Computed values

| compound | symmetry | functional | volume [Å³ per atom] |
|---|---|---|---|
| BeZnSi2P4 | Ama2, no. 40 | PET-MAD-S 1.6 (machine-learned potential) | 17.9 |
| Al4GeO4 | Cmc2_1, no. 36 | PBEsol | 15.6 |